First-principles data

crystal & system & theory & IP [eV] & experimental value \\
\hline
zircon-type lutetium orthovanadate (110) surface & 4.9 Å film & GGA-PBEsol & 7.71 & - \\
α-molybdenum ditelluride & two-dimensional (2D) nanosheet, 1 layer & rev-vdW-DF2 & 5.09 & MoTe2 (P63/mmc): ionisation energy = 4.9 eV ((0001) face, photoemission) \\